First-principles data

## Ga3AlP4 (P-43m), Sn_P, an ordered alloy
HSE06 results
dNN(Sn–Ga) at q = +1: 2.57 angstrom
displacement of Sn from the lattice site in charge state +1: 0.07 angstrom
dNN(Sn–Ga) at q = 0: 2.54 angstrom
displacement of Sn from the lattice site in charge state 0: 0.09 angstrom
dNN(Sn–Ga) at q = -1: 2.51 angstrom
displacement of Sn from the lattice site in charge state -1: 0.03 angstrom